Computed values

Formula & System & Theory & Remark & Share of the named motion in the band [%] \\
\hline
amorphous SiO$_{2}$ slab bearing 4.1 OH per square nanometer of surface & band of the skeletal bend at CH bonded to two C and Ru (mixed with the bend of CH bonded to two C and Ru; skeletal bend at Ru bonded to five C and two O; one mode per cell) at the reacting site before the step O-H* + O-Ru(C5H5)* → (O)2Ru* + CpH (earlier: RuCp2 binds at O-H and loses Cp as CpH), cell area 1.5 nm² & r2SCAN+rVV10 & one small patch, and a learned potential made the glass & 44 \\
amorphous InGaZnO$_{4}$ slab bearing 6.9 OH per square nanometer of surface & band of the bend of OH bonded to Ga and In (mixed with the bend of OH bonded to two Zn; the 3rd highest in wavenumber of 4 such; one mode per cell) at the reacting site before the step O-H* + WF6 → O-WF5* + HF, cell area 1.2 nm² & r2SCAN+rVV10 & one small patch, and a learned potential made the glass & 79 \\
Ru(0001) with no preadsorbed species & band of the rock of CH3 bonded to C (4 modes per cell) at the reacting site after the step ZnEt* → Zn* + Et* (earlier: ZnEt2 dissociates at its bond to Et), cell area 1.0 nm² & r2SCAN+rVV10 & the product may have lower forms & 70 \\
(0001) face of beta-Si$_{3}$N$_{4}$ carrying 6.0 NH$_{2}$ sites and 6.0 NH sites per nm² & band of the twist of CH2 bonded to two C (mixed with the bend of NH bonded to two Si; the lower in wavenumber of 2 such; one mode per cell) at the reacting site after the step Ru(chd)(CO)3 → Ru(chd)(CO)2* + CO (chd = 1,3-cyclohexadiene), cell area 1.5 nm² & r2SCAN+rVV10 & the product may have lower forms & 71 \\
Ge(111), with one H on each top Ge atom & band of the skeletal bend at Hf bonded to Ge and three N (mixed with the skeletal bend at N bonded to two C and Hf; torsion of CH3 bonded to N; one mode per cell) at the reacting site after the step Ge-H* + Hf(NMe2)4 → Ge-Hf(NMe2)3* + HNMe2, 1.2 nm² cell & r2SCAN+rVV10 & the product may have lower forms & 36 \\
zinc-blende ZnS(110), with one H2S for each top Zn, a third of them split into SH and H & band of the wag of SH2 bonded to Zn (mixed with the rock of SH2 bonded to Zn; the higher in wavenumber of 2 such; one mode per cell) at the reacting site after the step S-H* + SiMe3(NMe2) → S-SiMe3* + HNMe2, 1.2 nm² cell & r2SCAN+rVV10 & the product may have lower forms & 60 \\
clean monoclinic HfO$_{2}$($\bar{1}$11) surface & band of the rock of CH3 bonded to Si (mixed with the antisymmetric Si-C stretch of CH3 bonded to Si; the 3rd highest in wavenumber of 3 such; 3 modes per cell) at the reacting site after the step SiMe3Cl → SiMe3* + Cl*, cell area 1.3 nm² & r2SCAN+rVV10 & the product may have lower forms & 65 \\
Mo(110) with no preadsorbed species & band of the rock of CH3 bonded to Si (mixed with the rock of CH3 bonded to Mo and Si; the higher in wavenumber of 2 such; one mode per cell) at the reacting site before the step Cl* + SiMe3* → SiMe3Cl (earlier: SiMe3Cl dissociates at its bond to Cl), cell area 1.1 nm² & r2SCAN+rVV10 & - & 58 \\
Al(111) with no preadsorbed species & band of the skeletal bend at C bonded to Al and O (mixed with the skeletal bend at Al bonded to 9 Al and C; one mode per cell) at the reacting site after the step Ru(dmbd)(CO)3 → Ru(dmbd)(CO)2* + CO* (dmbd = 2,3-dimethylbutadiene), cell area 1.1 nm² & r2SCAN+rVV10 & the product may have lower forms & 66 \\
W(110) with no preadsorbed species & band of the skeletal bend at C bonded to three C and Ru (the 3rd highest in wavenumber of 3 such; 2 modes per cell) at the reacting site after the step Ru(dmbd)(CO)3 → Ru(dmbd)(CO)2* + CO* (dmbd = 2,3-dimethylbutadiene), cell area 1.1 nm² & r2SCAN+rVV10 & the product may have lower forms & 32 \\
AlN(0001), with NH2 on three in four of the top Al atoms and NH3 on the rest & band of the Al-N stretch of NH2 bonded to Al (mixed with the motion of the slab's own bonds; the higher in wavenumber of 2 such; one mode per cell), 1.0 nm² cell & r2SCAN+rVV10 & the slab has an unscreened polarization field; less sure, as it couples to atoms that were held & 64 \\
Co(0001) with no preadsorbed species & band of the bend of NH bonded to C and two Co (mixed with the bend of CH bonded to two C; the highest in wavenumber of 3 such; one mode per cell) at the reacting site after the step aniline → NHPh* + H* (aniline dissociates at a bond to H), cell area 0.8 nm² & r2SCAN+rVV10 & the product may have lower forms & 52 \\
Rh(111) with no preadsorbed species & band of the up-and-down vibration of H bonded to three Rh (mixed with the in-plane vibration of H bonded to three Rh; one mode per cell) at the reacting site after the step SiH2Cl* → SiH2* + Cl* (earlier: SiH2Cl2 dissociates at its bond to Cl), cell area 1.0 nm² & r2SCAN+rVV10 & the product may have lower forms & 70 \\
bare Si(001)-2×1 & band of the rock of SnH2 bonded to Ge (mixed with the torsion of SnH2 bonded to Ge; one mode per cell) at the reacting site after the step SnH4(g) → SnH3* + H* (at neighbouring atoms of two dimers in one row (bare Si and bare Ge)), cell area 2.4 nm² & r2SCAN+rVV10 & the product may have lower forms & 65 \\
Ir(111), with a quarter layer of O in fcc hollows (2×2) & band of the bend of CH bonded to two C and Ru (mixed with the C-C stretch of CH bonded to two C and Ru; the 4th highest in wavenumber of 6 such; 2 modes per cell) at the reacting site after the step RuCp2 → Ru(C5H5)* + C5H5*, cell area 1.0 nm² & r2SCAN+rVV10 & the product may have lower forms & 58 \\
wurtzite-phase ZnO(10$\bar{1}$0), clean & band of the Zn-O stretch of O bonded to Hf and three Zn (mixed with the motion of the slab's own bonds; one mode per cell) at the reacting site after the step HfCl4 → HfCl3* + Cl*, cell area 1.3 nm² & r2SCAN+rVV10 & the product may have lower forms; less sure, as it couples to atoms that were held & 38 \\
4H-SiC(0001) with one Si–OH bond at every outermost Si atom & band of the bend of OH bonded to Si (mixed with the Si-O stretch of OH bonded to Si; the lower in wavenumber of 2 such; one mode per cell) at the reacting site after the step O-H* + SiMe3(NMe2) → O-SiMe3* + HNMe2, cell area 1.0 nm² & r2SCAN+rVV10 & an idealized termination; the product may have lower forms & 61 \\